DFT results

[DFT-LDA] In2GaAlN4 (space group P-42m): average volume per atom = 12.8 Å3/atom
[vdW-DF] TaRuN (space group P4/nmm): computed energy band gap = 0.00 eV